First-principles data

formula	symmetry	system	method	remark	result
hydrogen-terminated 4H-SiC(0001̄) surface	-	reaction SiH2(g) + H* → SiH3* (insertion in a surface bond) at a surface C atom, lateral cell area of 0.98 nm²	transition-state theory on ωB97M-V//r2SCAN+rVV10	not checked against measurements; a structure isn't fully relaxed	log10 of the rate of crossing the barrier in s⁻¹ (from the gas at 1 Torr, per free site, 1100 °C) 1.4; log10 of the rate of crossing the barrier in s⁻¹ (from the gas at 1 Torr, per free site, 1350 °C) 1.8; log10 of the rate of crossing the barrier in s⁻¹ (from the gas at 1 Torr, per free site, 1600 °C) 2.0
isolated Li atom on free-standing monolayer 1H-MoS₂ with one Nb-for-Mo substitution	-	TS for passing through the sheet	r2SCAN+rVV10	-	shortest Li-S distance 2.33 Å; deformation energy of the sheet 1.95 eV
YSi	Cmcm	off-center substitutional Cl at the Si site	r²SCAN	not checked against measurements	formation energy relative to that of Cl's most stable site (extreme Y-rich limit, where a native defect costs no energy) 0.00 eV; formation energy relative to that of Cl's most stable site (extreme Si-rich limit, where a native defect costs no energy) 1.18 eV; formation energy relative to that of Cl's most stable site (chemical potentials midway between their two extremes) 0.00 eV
amorphous SiO₂ with 4.1×10¹⁴ OH/cm²	-	reaction [C2F3O2]* + Hf(NMe2)4 → NMe2* + [C2F3O2]Hf(NMe2)3 (Hf(NMe2)4 = tetrakis(dimethylamido)hafnium) at a full inhibitor layer of CF3COOH (bound by CF3COOH + OH* → C2O2F3* + H2O; 3.4 per nm²), less one molecule per cell,, slab cell with a surface area of 1.45 nm²	HSE06-D3(BJ)//r2SCAN+rVV10	not checked against measurements; a higher saddle may lie on the way; an unconfirmed saddle; one patch of a glass that a learned potential made; the slab has a lower form	transition-state energy (relative to the separated reactants) -0.30 eV; activation barrier (from the adsorbed state) 0.38 eV
a-InGaZnO₄ (low density, 5.53 g/cc)	-	O atom (bonded to 2 In, 1 Ga and 1 Zn at 1.86 to 2.23 Å), quenched structure 4, no defects	LAK on r2SCAN geometries	such values missed their lab check; a learned potential made the glass	quadrupole coupling C_Q of ¹⁷O -2.39 MHz
electron-impact cracking of Ru(C₂H₄)(CO)₂ gas to Ru(C₂H₄)(CO)⁺ + CO + 2e⁻	-	-	r2SCAN-D4//ωB97X-D3(BJ)	not checked against measurements	thermochemical threshold energy at 0 K 9.18 eV
B₄C	Cm	Moᵢ	G0W0@r2SCAN + r2SCAN relaxation energies	a lower state may be missing; less sure for a partly filled d or f shell; an unsure finite-size correction; a charge may not be stable; the host's gap may be too narrow; not converged with the cell's size; not checked against measurements	transition level above valence band (+2/+1) 1.37 eV
MoBr₄/Mo(321)	-	-	rev-vdW-DF2	-	zero-point energy change on adsorption 0.01 eV; net Bader charge on the adsorbate -1.54 e; work function change on adsorption (one adsorbate per 1.11 nm²) -0.10 eV; highest harmonic wavenumber of the adsorbate 189 cm-1
fluorinated α-Al2O3(0001), with 15.3 F per nm²	-	ligand transfer F* + SiCl2(CH3)2 → Cl* + SiFCl(CH3)2, which hands Cl to a top Al atom (originally bonded to 3 O and 3 F), 1.37 nm² cell	rev-vdW-DF2//r2SCAN+rVV10	not checked against measurements	adsorption energy before reaction (negative if bound) -0.28 eV; reaction energy (from the separated reactants to the separated products, in the surface's lowest form found) 0.68 eV
the gas-phase dissociative ionization e⁻ + MoCl2Br3 → MoCl2Br2⁺ + Br + 2 e⁻	-	-	PBE0-D3(BJ)//ωB97X-D3(BJ)	not checked against measurements	thermochemical threshold energy at 0 K 9.84 eV
perovskite SrTiO3 with 1 Y for Ti and 1 F for O in 8 formula units	-	lowest arrangement found, stress-free, space group P1, pseudocubic axes a ≤ b ≤ c, single domain at 0 K and fixed strain	r2SCAN+rVV10 with PBEsol's Born charges and ε∞	this method missed its lab check; seems to include a switch that may be irreversible; the cell is polar, so this may be a frozen ferroelectric's response; omits the quantum motion that keeps real SrTiO3 non-polar	permittivity between fields of ±1 MV/cm (along a) 199; polarization induced by 1 MV/cm (along a, in the stiffer sense) 5.08 μC/cm²; energy density stored at 1 MV/cm (along a, in the stiffer sense) 2.33 J/cm³; polarization induced by 1 MV/cm (along a, in the softer sense) 30.01 μC/cm²; energy density stored at 1 MV/cm (along a, in the softer sense) 11.33 J/cm³
reaction MoCl5* + Si* → MoCl4* + SiCl* on Si-terminated tetragonal MoSi2(112) precovered with 16.9 Si per nm²	-	lateral cell area: 1.24 nm²	optB88-vdW//rev-vdW-DF2	the same calculation in rev-vdW-DF2 missed its lab check on clean surfaces' barriers; the surface itself rearranges; the layer rearranges into a lower form than its reference; the layer has a lower arrangement that the search missed	activation barrier from the separately adsorbed reactants 0.70 eV
LuZnSn2	P4/nmm	r2SCAN structure	r²SCAN	-	product ρλ of resistivity and mean free path (constant mean free path, along a) 12.4 ×10⁻¹⁶ Ω m²; product ρλ of resistivity and mean free path (constant mean free path, along c) 20.1 ×10⁻¹⁶ Ω m²; product ρλ of resistivity and mean free path (constant mean free path, from the conductivity's mean over directions) 14.2 ×10⁻¹⁶ Ω m²
single H substituting for one O in amorphous In–Zn oxide of composition In:Zn = 1:2	-	-	r²SCAN	a learned potential made the glass; not checked against measurements; leaves out levels buried in the valence band; some of its traps are shallow in r2SCAN, and may ionise in a larger cell	standard deviation over sites of the filled Kohn-Sham defect level (charge -1) 0.28 eV
a free-standing (100) film of 3 cation layers cut from antipolar orthorhombic (Pbca) ZrO2	-	indexed on a 10.1 × 5.3 × 5.1 Å cell, bare	r2SCAN+rVV10	not checked against measurements; it may have no barrier to the lower form; only metastable	surface energy (mean of both faces) 2.41 J/m²; energy relative to the bulk monoclinic (P21/c) phase 1360.8 meV per cation; energy above the lowest structure found for this film 397 meV per cation; magnitude of the difference between its faces' vacuum levels 0.34 eV
amorphous multicomponent oxide with In, Ga and Zn cations in a mole ratio of 5:1:3	-	O atom (bonded to 2 In and 2 Zn; 3.94 Å from the defect) at interstitial H (charge +1; as a hydroxyl; nearest metals Zn at 2.2 Å, Ga at 2.4 Å, In at 2.5 Å, In at 2.8 Å and In at 2.9 Å)	HSE06 on r2SCAN geometries	such values missed their lab check; a learned potential made the glass	quadrupole coupling C_Q of ¹⁷O 3.26 MHz
orthorhombic-phase (100) Hf₀.₅Zr₀.₅O₂ on top of a-SiO₂	-	O atom (bonded to 2 Zr at 2.06 to 2.23 Å and 2 Hf at 2.26 to 2.35 Å; 2.2 Å from the defect's centre; 2.4 Å into the orthorhombic Hf0.5Zr0.5O2 from the interface) at an O vacancy (charge +1; spin moment 1 μB; 3.0 Å into the orthorhombic Hf0.5Zr0.5O2 from the interface) in a stack	HSE06	one small model of the interface; the alloy is an ordered stand-in	intrinsic-atomic-orbital (IAO) charge of O (ground state) -0.81 e
a-Si₃N₄ with 4.3 NH₂/nm² and 4.3 NH/nm²	-	reaction N-H* + Ru(tmm)(CO)3 → N-Ru(CO)3(tmm·H)* (Ru(tmm)(CO)3 = tricarbonyl(trimethylenemethane)ruthenium) at a full inhibitor layer of trichloro(propyl)silane (bound by Si(nPr)Cl3 + H* → SiC3H7Cl2* + HCl; 2.6 per nm²), less one molecule per cell,, slab cell with a surface area of 1.16 nm²	optB88-vdW//r2SCAN+rVV10	not checked against measurements; from a constrained structure, not a true saddle; its edge-sharing tetrahedra may be unusually reactive; one patch of a glass that a learned potential made; the slab has a lower form; the true top may be higher	transition-state energy (relative to the separated reactants) 0.91 eV; activation barrier (from the adsorbed state) 1.57 eV; shift of the transition-state energy by the inhibitor (inhibited less uninhibited surface, each at its best site) 0.78 eV
clean Cu(111)	-	reaction HfCp(NMe2)3 → Hf(C5H5)(NMe2)2* + NMe2* (HfCp(NMe2)3 = (cyclopentadienyl)tris(dimethylamido)hafnium) at a full inhibitor layer of butylphosphonic acid (bound by BuPO3H2 → PC4H10O3* + ½ H2; 5.4 per nm²), slab cell with a surface area of 1.48 nm²	rev-vdW-DF2//r2SCAN+rVV10	not checked against measurements; a surface atom is drawn up, over an unknown barrier; from a constrained structure, not a true saddle; its electronic state is in doubt; the inhibitors move aside, over an unknown barrier	transition-state energy (relative to the separated reactants) 3.03 eV; activation barrier (from the adsorbed state) 3.52 eV; shift of the transition-state energy by the inhibitor (inhibited less uninhibited surface, each at its best site) 3.22 eV
Ge-doped monoclinic ZrO₂ (P21/c) with 25% of cation sites substituted	-	zero external stress, random alloy modelled by one Zr₂₄Ge₈O₆₄ SQS	HSE06	not checked against measurements; the monoclinic phase is strongly distorted	mean optical permittivity 4.40
H-covered Si(001)-2×1	-	reaction GeH3SiH3(g) + H* → GeH3* + SiH4(g) (exchange with a surface group; the molecule's Ge atom gives one of its own H atoms to the leaving group, and takes the surface's) at a surface Ge atom next to Ge, 2.36 nm² cell	r2SCAN+rVV10	-	change in the cell's outward dipole (after the step, with any gaseous product gone, from the surface before the step) 0.02 e Å
bilayer of WSSe (S-W-Se from the bottom) with its upper layer shifted 5/12 of the cell's long diagonal from AbA AcA stacking	-	sites lettered from the bottom, anions in capitals, AbA BaB is at 1/3	r2SCAN+rVV10	not checked against measurements	energy relative to AbA BaB stacking 9.95 meV per unit cell; interlayer spacing between the facing atomic planes 3.262 Å; electrostatic potential step (vacuum above minus below) 1369.3 mV
gadolinium-doped wurtzite GaN (16.7% of cation sites)	-	(0001) film, 0% biaxial strain, Ga₄₀Gd₈N₄₈ SQS cell, homogeneous polarization switching via the h-BN-like structure	r²SCAN	not checked against measurements	switching barrier 450.1 meV per formula unit; energy of the reversed state relative to the start, with the dopants left in place 4.3 meV per formula unit
gaseous nOctSH	-	name: 1-octanethiol	binary-encounter-Bethe (BEB) theory on Hartree-Fock orbitals with an ωB97M-V threshold	-	peak total electron-impact ionization cross section 24.7 Å²